Relaxed structures from a DFT study of the aqueous equilibrium [Ce(H2O)8]³⁺ + C4H5NO4²⁻ ⇌ [Ce(C4H5NO4)(H2O)6]⁺ + 2 H2O; ligand, in any protonation state: L-aspartate

They can include metastable forms and fragments. Learned potentials proposed many of the starting structures.

A dissolved species (4 C, 1 Ce, 17 H, 1 N and 10 O atoms, charge +1, doublet), relaxed in B3LYP-D4 in a continuum of water:
33
pbc="F F F"
Ce -1.677 0.249 0.991
N 2.259 -1.64 -1.107
C 2.551 -0.191 -0.889
C 2.226 0.591 -2.176
C 0.727 0.55 -2.491
O 0.099 1.631 -2.609
O 0.198 -0.605 -2.573
C 1.72 0.344 0.289
O 0.775 -0.384 0.71
O 2.005 1.49 0.703
H 2.22 -2.165 -0.225
H 1.338 -1.707 -1.594
H 3.618 -0.094 -0.651
H 2.784 0.142 -3.014
H 2.565 1.626 -2.053
O -1.743 -2.341 1.469
O -2.08 -0.996 -1.231
O -0.349 2.375 1.711
O -1.982 1.957 -0.916
O -1.086 -0.025 3.519
O -3.734 0.491 1.703
H 0.58 2.151 1.435
H -4.605 0.56 2.107
H -0.161 -0.265 3.687
H -1.053 -2.834 0.996
H -1.278 -0.861 -1.809
H -1.267 1.853 -1.598
H 2.971 -2.071 -1.71
H -0.313 2.484 2.674
H -1.61 -0.683 4.003
H -2.18 -1.956 -1.14
H -1.92 2.876 -0.614
H -1.602 -2.552 2.406

A dissolved species (4 C, 1 Ce, 15 H, 1 N and 9 O atoms, charge +1, doublet), relaxed in B3LYP-D4 in a continuum of water:
30
pbc="F F F"
Ce -2.107 0.542 0.368
N 3.025 -1.492 0.093
C 2.35 -0.589 1.071
C 2.6 0.872 0.709
C 1.878 1.294 -0.571
O 1.694 0.396 -1.449
O 1.503 2.49 -0.683
C 0.857 -0.969 1.115
O 0.045 -0.042 1.413
O 0.548 -2.155 0.865
H 2.732 -1.189 -0.857
H 2.736 -2.469 0.235
H 2.773 -0.81 2.063
H 3.683 1.036 0.572
H 2.285 1.513 1.541
O -0.924 -0.097 -1.879
O -2.144 -2.029 0.559
O -4.042 0.174 -1.282
O -1.172 2.772 -0.448
O -3.371 1.153 2.04
H 4.049 -1.435 0.163
H -1.001 -1.037 -2.103
H 0.05 0.08 -1.807
H -1.181 -2.253 0.665
H -2.45 -2.514 -0.223
H -3.839 -0.32 -2.092
H -4.873 -0.204 -0.949
H -0.193 2.722 -0.613
H -1.562 3.112 -1.268
H -3.95 1.447 2.753

A dissolved species (4 C, 1 Ce, 13 H, 1 N and 8 O atoms, charge +1, doublet), relaxed in B3LYP-D4 in a continuum of water:
27
pbc="F F F"
Ce -0.912 1.734 -0.602
N 0.37 -2.559 1.079
C 1.522 -1.678 0.71
C 1.771 -1.72 -0.812
C 0.595 -1.12 -1.581
O 0.589 0.148 -1.738
O -0.342 -1.871 -1.939
C 1.229 -0.24 1.177
O 0.01 0.104 1.208
O 2.208 0.502 1.405
H -0.523 -2.168 0.745
H 0.293 -2.66 2.1
H 2.404 -2.07 1.231
H 1.932 -2.765 -1.115
H 2.685 -1.147 -1.011
O -2.423 2.336 1.388
O -1.315 3.362 -1.996
O 1.206 2.834 0.368
O -2.439 -0.171 -1.433
H -3.036 -0.567 -0.779
H 1.061 3.562 0.992
H -1.413 4.082 -2.629
H -2.462 1.723 2.14
H 1.668 2.121 0.879
H 0.476 -3.503 0.681
H -1.815 -0.892 -1.704
H -3.338 2.62 1.234

A dissolved species (4 C, 1 Ce, 17 H, 1 N and 10 O atoms, charge +1, doublet), relaxed in B3LYP-D4 in a continuum of water:
33
pbc="F F F"
Ce -1.666 0.25 1.001
N 2.182 -1.654 -1.223
C 2.538 -0.235 -0.924
C 2.239 0.636 -2.158
C 0.738 0.671 -2.465
O 0.15 1.781 -2.51
O 0.166 -0.456 -2.617
C 1.738 0.264 0.292
O 0.767 -0.447 0.678
O 2.074 1.371 0.77
H 2.121 -2.226 -0.372
H 1.26 -1.653 -1.711
H 3.609 -0.197 -0.69
H 2.775 0.219 -3.026
H 2.617 1.648 -1.974
O -1.742 -2.351 1.423
O -2.085 -0.924 -1.253
O -0.257 2.292 1.8
O -1.951 2.035 -0.835
O -1.123 -0.091 3.543
O -3.724 0.476 1.712
H -0.225 2.366 2.766
H -4.594 0.526 2.124
H -0.211 -0.375 3.715
H -1.043 -2.832 0.952
H -1.295 -0.753 -1.838
H -1.225 1.965 -1.51
H 2.875 -2.08 -1.852
H 0.666 2.046 1.523
H -1.679 -0.743 4
H -2.173 -1.888 -1.204
H -1.903 2.942 -0.496
H -1.618 -2.582 2.357

A dissolved species (4 C, 1 Ce, 17 H, 1 N and 10 O atoms, charge +1, doublet), relaxed in B3LYP-D4 in a continuum of water:
33
pbc="F F F"
Ce 1.803 0.581 -0.522
N -3.062 -0.568 -0.629
C -2.586 -0.217 0.744
C -1.797 -1.376 1.341
C -0.498 -1.7 0.609
O -0.206 -0.981 -0.401
O 0.228 -2.622 1.051
C -1.837 1.131 0.663
O -1.112 1.452 1.642
O -2.036 1.833 -0.361
H -3.531 0.235 -1.067
H -3.711 -1.366 -0.616
H -3.487 -0.043 1.352
H -2.424 -2.282 1.377
H -1.547 -1.137 2.384
O 0.051 1.621 -2.136
O 2.666 -1.772 0.172
O 2.104 -0.575 -2.834
O 0.95 2.857 0.448
O 1.401 0.389 2.073
O 3.846 1.334 -0.751
H 1.442 -0.516 2.418
H 4.765 1.572 -0.917
H 1.489 -1.306 -3.007
H 3.313 -1.785 0.894
H 1.555 3.227 1.11
H -0.757 1.752 -1.583
H 2.987 -0.948 -2.989
H -0.219 1.029 -2.855
H -2.252 -0.811 -1.22
H 0.152 2.566 0.955
H 0.454 0.653 2.132
H 1.855 -2.226 0.523

A dissolved species (4 C, 1 Ce, 17 H, 1 N and 10 O atoms, charge +1, doublet), relaxed in B3LYP-D4 in a continuum of water:
33
pbc="F F F"
Ce -0.083 0.524 -0.393
N 1.114 -1.757 0.173
C 0.169 -2.638 0.875
C 0.142 -2.337 2.379
C -0.269 -0.931 2.82
O -0.451 -0.029 1.933
O -0.4 -0.725 4.045
C -1.233 -2.515 0.245
O -1.434 -1.523 -0.538
O -2.089 -3.373 0.532
H 1.376 -2.166 -0.726
H 1.979 -1.663 0.708
H 0.458 -3.697 0.773
H 1.147 -2.521 2.795
H -0.526 -3.053 2.882
O 0.458 2.702 -1.836
O -2.371 1.661 0.15
O 0.462 2.632 1.161
O 2.491 0.94 0.032
O 1.246 -0.246 -2.544
O -1.6 0.528 -2.563
H -0.166 3.435 -1.718
H 3.127 0.72 -0.666
H -2.298 -0.14 -2.466
H -2.385 2.227 0.938
H 2.079 0.215 -2.731
H -0.004 3.448 0.922
H -2.066 1.355 -2.764
H 0.114 2.388 2.034
H -2.759 2.199 -0.558
H 2.621 1.884 0.214
H 0.467 2.534 -2.791
H 0.683 -0.08 -3.317

A dissolved species (4 C, 1 Ce, 15 H, 1 N and 9 O atoms, charge +1, doublet), relaxed in B3LYP-D4 in a continuum of water:
30
pbc="F F F"
Ce -0.077 0.601 -0.558
N 0.534 -1.714 0.538
C -0.317 -1.913 1.723
C 0.274 -1.218 2.956
C 0.477 0.298 2.898
O 0.282 0.909 1.789
O 0.838 0.875 3.943
C -1.754 -1.431 1.434
O -1.921 -0.681 0.412
O -2.663 -1.786 2.208
H 1.519 -1.825 0.789
H 0.336 -2.437 -0.158
H -0.398 -2.983 1.976
H 1.26 -1.662 3.174
H -0.354 -1.437 3.833
O 0.937 3.01 -0.297
O 2.383 0.159 -1.198
O -0.513 -1.209 -2.371
O -2.23 1.946 -1.026
O 0.214 1.705 -2.958
H 1.509 3.123 0.478
H 1.453 3.34 -1.049
H 2.62 -0.736 -1.488
H 2.762 0.753 -1.864
H -0.767 -0.841 -3.232
H -1.211 -1.846 -2.148
H -2.304 2.469 -1.84
H -3.07 1.466 -0.946
H -0.611 1.844 -3.45
H 0.792 1.223 -3.57

A dissolved species (4 C, 1 Ce, 13 H, 1 N and 8 O atoms, charge +1, doublet), relaxed in B3LYP-D4 in a continuum of water:
27
pbc="F F F"
Ce -0.862 0.312 -0.434
N 1.658 0.273 0.326
C 1.982 -1.103 0.741
C 1.549 -1.368 2.19
C 0.066 -1.234 2.542
O -0.734 -0.72 1.678
O -0.303 -1.616 3.667
C 1.344 -2.113 -0.234
O 1.756 -3.286 -0.23
O 0.404 -1.675 -0.988
H 1.904 0.932 1.068
H 2.223 0.534 -0.485
H 3.069 -1.283 0.703
H 1.872 -2.377 2.486
H 2.092 -0.672 2.851
O -0.405 2.717 0.372
O 0.257 1.336 -2.523
O -2.416 -0.945 -2.04
O -3.219 1.386 -0.108
H 0.495 3.079 0.328
H -0.977 3.406 -0.001
H -0.255 1.989 -3.026
H 0.591 0.707 -3.184
H -3.062 -0.458 -2.577
H -2 -1.581 -2.645
H -3.74 1.57 -0.907
H -3.286 2.191 0.431

A dissolved species (4 C, 1 Ce, 15 H, 1 N and 9 O atoms, charge +1, doublet), relaxed in B3LYP-D4 in a continuum of water:
30
pbc="F F F"
Ce -1.724 -1.268 -0.356
N 2.471 2.339 -0.422
C 2.286 0.977 -1.003
C 2.812 -0.088 -0.046
C 1.953 -0.231 1.211
O 1.319 0.8 1.596
O 1.914 -1.35 1.786
C 0.795 0.805 -1.353
O 0.35 -0.382 -1.363
O 0.132 1.834 -1.611
H 2.056 2.329 0.528
H 1.984 3.049 -0.986
H 2.849 0.948 -1.948
H 2.867 -1.051 -0.567
H 3.841 0.167 0.26
O -1.361 0.453 1.58
O -4.032 -1.109 0.752
O -2.417 0.931 -1.508
O -0.397 -2.656 1.319
O -2.48 -2.771 -1.75
H -1.759 1.32 1.408
H -4.077 -0.811 1.675
H -2.995 1.516 -0.995
H -2.868 -3.429 -2.338
H 0.447 -2.203 1.582
H -4.642 -1.861 0.689
H -0.848 -2.885 2.147
H -0.386 0.621 1.67
H -1.55 1.411 -1.604
H 3.464 2.595 -0.353

A dissolved species (4 C, 1 Ce, 15 H, 1 N and 9 O atoms, charge +1, doublet), relaxed in B3LYP-D4 in a continuum of water:
30
pbc="F F F"
Ce -1.727 -1.27 -0.377
N 2.47 2.347 -0.401
C 2.287 0.986 -0.985
C 2.809 -0.081 -0.027
C 1.944 -0.226 1.226
O 1.309 0.804 1.61
O 1.903 -1.346 1.799
C 0.798 0.814 -1.34
O 0.356 -0.374 -1.359
O 0.133 1.843 -1.595
H 1.986 3.058 -0.966
H 3.463 2.601 -0.327
H 2.854 0.958 -1.927
H 2.865 -1.044 -0.55
H 3.837 0.172 0.283
O -1.373 0.458 1.557
O -4.047 -1.123 0.706
O -2.413 0.925 -1.55
O -0.419 -2.633 1.331
O -2.404 -2.838 -1.74
H -1.771 1.325 1.387
H -4.102 -0.805 1.622
H -3.008 1.506 -1.052
H -2.757 -3.526 -2.315
H 0.429 -2.186 1.593
H -4.645 -1.885 0.656
H -0.882 -2.835 2.159
H -0.4 0.627 1.659
H -1.548 1.411 -1.623
H 2.051 2.337 0.548

A dissolved species (4 C, 1 Ce, 19 H, 1 N and 11 O atoms, charge +1, doublet), relaxed in B3LYP-D4 in a continuum of water:
36
pbc="F F F"
Ce -1.094 -0.763 -1.351
N 2.685 1.138 2.111
C 1.674 0.052 2.276
C 0.358 0.622 2.811
C -0.332 1.55 1.813
O 0.407 2.337 1.147
O -1.587 1.489 1.687
C 1.523 -0.684 0.927
O 0.403 -1.216 0.706
O 2.511 -0.705 0.153
H 3.478 0.811 1.543
H 3.039 1.476 3.015
H 2.086 -0.67 2.996
H 0.56 1.195 3.731
H -0.308 -0.205 3.082
O 1.262 -1.585 -2.162
O 0.589 1.356 -1.394
O -1.141 -3.301 -0.641
O -0.782 0.442 -3.673
O -2.367 1.491 -0.934
O -2.63 -0.867 0.777
O -2.689 -1.707 -2.627
H 2.211 1.924 1.62
H 1.851 -1.32 -1.411
H 1.611 -1.133 -2.945
H 0.516 1.816 -0.524
H 1.497 1.016 -1.413
H -1.131 -3.936 -1.374
H -0.353 -3.506 -0.113
H -1.583 0.711 -4.149
H -0.325 1.268 -3.441
H -2.006 2.214 -1.47
H -2.12 1.707 0
H -2.303 -0.105 1.313
H -2.441 -1.657 1.305
H -3.071 -1.254 -3.393

A dissolved species (4 C, 1 Ce, 17 H, 1 N and 10 O atoms, charge +1, doublet), relaxed in B3LYP-D4 in a continuum of water:
33
pbc="F F F"
Ce -0.316 0.675 -0.134
N -0.37 -1.691 1.015
C 0.998 -2.22 1.126
C 1.434 -2.923 -0.166
C 1.461 -2.102 -1.457
O 0.929 -0.94 -1.468
O 1.992 -2.622 -2.461
C 1.974 -1.089 1.512
O 1.558 0.111 1.369
O 3.106 -1.402 1.927
H -0.975 -2.366 0.543
H -0.768 -1.556 1.946
H 1.069 -2.972 1.929
H 2.432 -3.361 -0.024
H 0.755 -3.774 -0.349
O -1.95 0.727 1.94
O 1.603 2.099 -1.244
O -2.02 2.682 -0.504
O -0.796 0.92 -2.74
O 0.332 2.779 1.357
O -2.547 -0.507 -0.799
H -1.519 0.79 2.807
H -2.539 1.496 1.896
H 2.195 2.52 -0.601
H 2.182 1.552 -1.798
H -1.629 3.559 -0.36
H -2.391 2.717 -1.399
H -0.165 0.254 -3.064
H -0.483 1.761 -3.108
H -0.389 3.038 1.952
H 1.046 2.486 1.947
H -3.022 -0.06 -1.518
H -3.188 -0.577 -0.074

A dissolved species (4 C, 1 Ce, 17 H, 1 N and 10 O atoms, charge +1, doublet), relaxed in B3LYP-D4 in a continuum of water:
33
pbc="F F F"
Ce -1.629 -0.131 -1.197
N 2.825 0.287 1.619
C 1.532 0.199 2.37
C 0.789 1.546 2.319
C 0.178 1.832 0.948
O 0.817 2.52 0.113
O -0.951 1.296 0.711
C 0.695 -0.995 1.86
O 1.096 -1.588 0.82
O -0.327 -1.275 2.527
H 3.325 -0.612 1.631
H 2.69 0.543 0.631
H 1.805 -0.007 3.414
H -0.013 1.504 3.067
H 1.489 2.346 2.601
O -0.762 -2.591 -0.924
O 1.027 -0.17 -1.55
O -2.593 -1.171 0.982
O -0.878 2.232 -2.057
O -1.125 -0.745 -3.68
O -3.673 0.108 -1.945
H 3.443 0.995 2.039
H -0.269 -2.913 -1.693
H -0.08 -2.43 -0.224
H 1.346 0.727 -1.359
H 1.256 -0.689 -0.747
H -2.992 -2.045 0.856
H -1.821 -1.314 1.586
H -0.197 2.481 -1.38
H -0.423 2.244 -2.913
H -1.8 -1.26 -4.15
H -0.286 -1.2 -3.853
H -4.495 0.275 -2.42

A dissolved species (4 C, 1 Ce, 21 H, 1 N and 12 O atoms, charge +1, doublet), relaxed in B3LYP-D4 in a continuum of water:
39
pbc="F F F"
Ce -1.233 -0.354 0.841
N 4.199 1.31 -0.746
C 2.722 1.286 -0.965
C 2.402 0.377 -2.16
C 0.908 0.32 -2.499
O 0.304 1.396 -2.741
O 0.369 -0.829 -2.528
C 2.018 0.818 0.318
O 0.769 1.002 0.32
O 2.685 0.283 1.229
H 4.555 0.378 -0.49
H 4.697 1.618 -1.594
H 2.415 2.318 -1.177
H 2.776 -0.638 -1.961
H 2.929 0.772 -3.044
O -1.852 -2.934 1.453
O -3.945 0.041 0.711
O -2.04 -1.321 -1.449
O -1.557 1.968 2.037
O -1.738 1.637 -0.883
O 0.58 -2.016 -0.103
O 0.549 -0.65 2.73
O -2.599 -0.827 2.759
H -2.379 2.01 2.551
H -2.405 -0.439 3.623
H 0.644 -1.743 -1.051
H 1.41 -0.392 2.318
H -3.806 -0.277 1.643
H -1.256 -1.097 -2.017
H -2.304 -2.434 2.183
H -1.082 1.58 -1.621
H 4.456 1.952 0.016
H 0.201 -2.908 -0.111
H -1.683 2.594 1.305
H 0.667 -1.555 3.058
H -2.783 -0.82 -1.818
H -2.607 1.554 -1.303
H -4.423 -0.671 0.259
H -2.561 -3.308 0.907

A dissolved species (4 C, 1 Ce, 15 H, 1 N and 9 O atoms, charge +1, doublet), relaxed in B3LYP-D4 in a continuum of water:
30
pbc="F F F"
Ce -0.649 -0.502 -0.167
N 0.483 1.83 0.314
C 1.91 1.745 -0.036
C 2.732 1.139 1.109
C 2.391 -0.277 1.578
O 1.327 -0.84 1.142
O 3.168 -0.82 2.39
C 2.086 0.947 -1.344
O 1.099 0.226 -1.721
O 3.169 1.036 -1.951
H 0.375 2.168 1.273
H 0.018 2.518 -0.282
H 2.332 2.745 -0.227
H 2.637 1.793 1.993
H 3.798 1.155 0.839
O -1.686 0.482 1.982
O -1.957 1.25 -1.571
O -0.769 -2.047 -2.241
O -3.228 -1.106 -0.199
O -0.972 -2.843 0.97
H -2.365 -0.068 2.404
H -1.079 0.735 2.696
H -2.763 0.944 -2.016
H -1.442 1.703 -2.258
H -1.641 -2.397 -2.484
H -0.399 -1.68 -3.06
H -3.651 -1.121 -1.072
H -3.446 -1.963 0.201
H -1.34 -3.55 0.416
H -0.139 -3.201 1.319

A dissolved species (4 C, 1 Ce, 19 H, 1 N and 11 O atoms, charge +1, doublet), relaxed in B3LYP-D4 in a continuum of water:
36
pbc="F F F"
Ce 1.541 0.145 -0.919
N -1.671 -1.851 1.668
C -2.663 -0.749 1.49
C -2.14 0.529 2.16
C -0.885 1.097 1.497
O -0.031 0.253 1.066
O -0.75 2.34 1.417
C -2.978 -0.527 -0.006
O -3.848 0.328 -0.257
O -2.33 -1.201 -0.864
H -0.739 -1.485 1.388
H -1.902 -2.673 1.097
H -3.591 -1.065 1.985
H -2.934 1.284 2.16
H -1.897 0.311 3.214
O 3.078 -1.115 -1.995
O 2.303 1.586 -2.985
O 3.42 1.409 0.41
O 0.218 -2.109 -1.032
O 2.433 -1.36 1.076
O -0.66 0.511 -2.275
O 0.981 2.728 -0.598
H -1.62 -2.147 2.652
H 3.349 -1.997 -1.704
H 2.479 1.082 -3.795
H 1.725 2.316 -3.259
H 3.67 0.973 1.24
H 3.12 2.297 0.664
H -0.745 -1.898 -0.962
H 0.326 -2.587 -1.867
H 1.774 -1.324 1.787
H 2.507 -2.3 0.85
H -1.38 -0.039 -1.889
H -0.988 1.422 -2.259
H 0.348 2.694 0.171
H 0.481 3.12 -1.329

A dissolved species (4 C, 1 Ce, 13 H, 1 N and 8 O atoms, charge +1, doublet), relaxed in B3LYP-D4 in a continuum of water:
27
pbc="F F F"
Ce 0.28 0.907 0.401
N -0.085 -1.021 -1.347
C -1.114 -1.928 -0.812
C -0.517 -2.938 0.179
C 0.182 -2.411 1.434
O 0.433 -1.154 1.528
O 0.5 -3.234 2.312
C -2.251 -1.109 -0.17
O -3.342 -1.665 0.044
O -1.987 0.112 0.121
H 0.758 -1.545 -1.59
H -0.415 -0.593 -2.215
H -1.578 -2.522 -1.616
H -1.304 -3.634 0.505
H 0.227 -3.554 -0.355
O 2.621 0.67 -0.674
O 1.843 2.326 1.953
O 0.185 2.293 -1.776
O -1.214 2.725 1.46
H 3.133 -0.108 -0.399
H 2.641 0.658 -1.644
H 2.694 2.605 1.578
H 1.472 3.122 2.367
H 0.587 3.176 -1.741
H -0.69 2.425 -2.175
H -2.144 2.747 1.185
H -0.915 3.648 1.446

A dissolved species (4 C, 1 Ce, 21 H, 1 N and 12 O atoms, charge +1, doublet), relaxed in B3LYP-D4 in a continuum of water:
39
pbc="F F F"
Ce 0.55 -0.243 1.47
N -0.881 -0.049 -4.154
C -1.502 0.894 -3.176
C -2.377 0.105 -2.185
C -1.497 -0.768 -1.293
O -1.407 -0.477 -0.066
O -0.846 -1.696 -1.854
C -0.405 1.678 -2.428
O 0.785 1.302 -2.58
O -0.809 2.599 -1.675
H -0.493 -0.865 -3.644
H -0.123 0.398 -4.685
H -2.125 1.596 -3.745
H -3.079 -0.528 -2.75
H -2.952 0.817 -1.582
O 0.462 -0.893 3.779
O 2.133 0.837 -0.282
O -0.718 -2.567 2.204
O 3.016 -1.077 1.903
O -0.208 2.218 0.937
O -1.597 0.513 2.998
O 1.177 -2.172 -0.161
O 1.893 1.656 2.762
H -1.58 -0.401 -4.822
H 1.214 -0.801 4.378
H 2.892 0.283 -0.518
H 1.687 1.06 -1.14
H -0.279 -2.29 3.049
H -0.209 -3.324 1.878
H 3.058 -1.98 2.255
H 3.461 -0.528 2.569
H -1.057 2.324 1.392
H -0.394 2.408 -0.018
H -1.042 0.029 3.661
H -2.378 -0.042 2.857
H 0.461 -2.111 -0.854
H 2.007 -1.995 -0.628
H 1.45 2.457 2.435
H 1.71 1.636 3.714

A dissolved species (4 C, 1 Ce, 15 H, 1 N and 9 O atoms, charge +1, doublet), relaxed in B3LYP-D4 in a continuum of water:
30
pbc="F F F"
Ce -0.084 0.596 -0.556
N 0.529 -1.716 0.541
C -0.321 -1.916 1.727
C 0.268 -1.217 2.959
C 0.457 0.301 2.902
O 0.277 0.908 1.789
O 0.797 0.882 3.952
C -1.759 -1.438 1.437
O -1.927 -0.685 0.417
O -2.668 -1.799 2.208
H 1.515 -1.823 0.792
H 0.335 -2.441 -0.153
H -0.399 -2.985 1.982
H 1.259 -1.653 3.172
H -0.354 -1.442 3.837
O 0.929 3.007 -0.305
O 2.378 0.162 -1.197
O -0.524 -1.221 -2.363
O -2.22 1.966 -1.018
O 0.198 1.694 -2.96
H 1.513 3.12 0.462
H 1.432 3.341 -1.064
H 2.613 -0.729 -1.5
H 2.748 0.765 -1.862
H -0.776 -0.86 -3.228
H -1.221 -1.858 -2.138
H -2.248 2.559 -1.785
H -3.071 1.499 -1.016
H -0.587 1.666 -3.529
H 0.913 1.319 -3.499

A dissolved species with 12 outer waters (4 C, 1 Ce, 41 H, 1 N and 22 O atoms, charge +1, doublet), relaxed in B3LYP-D4 in a continuum of water:
69
pbc="F F F"
Ce 0.42 0.146 -0.145
N 1.669 -2.134 0.468
C 0.726 -3.064 1.101
C 0.609 -2.801 2.607
C 0.196 -1.388 2.997
O -0.168 -0.583 2.084
O 0.218 -1.076 4.214
C -0.635 -2.977 0.394
O -0.805 -2.007 -0.423
O -1.496 -3.843 0.642
H 1.987 -2.536 -0.417
H 2.497 -2.017 1.054
H 1.054 -4.111 0.988
H 1.572 -3.021 3.094
H -0.123 -3.495 3.048
O 0.985 2.448 -1.41
O -2.04 1.008 0.247
O 0.668 2.267 1.543
O 2.975 0.613 0.301
O 1.857 -0.688 -2.177
O -0.909 0.468 -2.493
H 1.704 2.97 -1.023
H 3.53 0.299 -0.429
H -1.451 -0.346 -2.649
H -2.2 1.312 1.178
H 1.951 0.051 -2.808
H 0.019 2.993 1.39
H -1.547 1.193 -2.399
H 0.503 2.001 2.479
H -2.072 1.829 -0.292
H 3.199 1.567 0.442
H 1.233 2.271 -2.349
H 1.332 -1.353 -2.68
O -0.091 1.596 4.129
H 0.18 2.026 4.953
H 0.023 0.614 4.264
O -2.321 -1.879 -2.59
H -1.851 -2.069 -1.735
H -3.152 -1.461 -2.288
O -1.618 3.289 -1.299
H -0.66 3.112 -1.458
H -1.959 3.731 -2.091
O 1.629 -4.272 -1.881
H 2.407 -4.576 -2.37
H 1.142 -3.706 -2.518
O 1.212 1.445 -3.915
H 1.158 1.851 -4.792
H 0.324 1.074 -3.71
O 0.304 -2.509 -3.609
H 0.46 -2.607 -4.56
H -0.653 -2.337 -3.513
O -1.28 4.229 1.229
H -1.497 4.093 0.276
H -1.093 5.173 1.337
O -4.084 -0.5 -0.871
H -3.392 0.057 -0.438
H -4.897 0.026 -0.845
O 3.199 3.169 1.133
H 2.246 3.004 1.348
H 3.206 3.938 0.544
O -2.445 2.154 2.711
H -1.688 1.921 3.294
H -2.169 3.006 2.313
O -4.152 -3.047 0.355
H -3.207 -3.316 0.404
H -4.138 -2.155 -0.051
O 3.535 -0.54 2.787
H 3.391 -0.119 1.911
H 4.477 -0.412 2.968

A dissolved species with 12 outer waters (4 C, 1 Ce, 41 H, 1 N and 22 O atoms, charge +1, doublet), relaxed in B3LYP-D4 in a continuum of water:
69
pbc="F F F"
Ce 0.314 0.134 0.067
N 1.542 -2.141 0.753
C 0.542 -3.126 1.179
C 0.231 -2.97 2.669
C -0.26 -1.584 3.065
O -0.604 -0.78 2.144
O -0.323 -1.301 4.289
C -0.716 -2.992 0.306
O -0.725 -2.062 -0.573
O -1.649 -3.805 0.466
H 1.997 -2.46 -0.105
H 2.283 -2.055 1.455
H 0.896 -4.161 1.026
H 1.127 -3.207 3.263
H -0.541 -3.695 2.97
O 1.023 2.571 -0.96
O -2.02 1.209 0.435
O 0.646 1.96 2.029
O 2.784 0.697 0.975
O 2.051 -0.373 -1.847
O -0.959 0.415 -2.223
H 0.786 3.276 -0.315
H 3.28 1.155 0.259
H -1.877 0.061 -2.106
H -2.343 1.307 1.368
H 2.726 0.339 -1.873
H 0.36 2.861 1.765
H -0.539 -0.075 -2.97
H 0.221 1.776 2.899
H -2.141 2.101 0.03
H 2.418 1.4 1.549
H 0.487 2.79 -1.753
H 1.637 -0.402 -2.737
O -2.266 3.739 -0.656
H -3.135 4.155 -0.757
H -1.905 3.611 -1.568
O -0.088 4.333 0.859
H -0.951 4.304 0.379
H 0.133 5.267 0.99
O -3.816 -2.967 -0.968
H -4.6 -3.184 -0.442
H -3.045 -3.302 -0.438
O -3.472 -0.262 -1.457
H -3.138 0.162 -0.637
H -3.595 -1.217 -1.237
O 3.991 -1.202 2.583
H 4.826 -1.485 2.181
H 3.659 -0.486 1.994
O -0.923 3.003 -2.889
H -1.037 2.02 -2.801
H -0.962 3.211 -3.833
O 0.528 -0.875 -4.088
H 0.514 -0.751 -5.048
H 0.302 -1.821 -3.907
O -0.064 -3.253 -2.972
H -0.7 -3.923 -3.262
H -0.439 -2.851 -2.154
O -2.963 1.527 2.965
H -2.176 1.545 3.563
H -3.384 2.393 3.071
O 3.586 1.876 -1.367
H 2.731 2.37 -1.321
H 4.254 2.48 -1.722
O 2.669 -3.147 -2.143
H 2.646 -2.172 -2.065
H 1.768 -3.363 -2.457
O -0.637 1.345 4.39
H -0.528 0.351 4.451
H -0.435 1.705 5.266
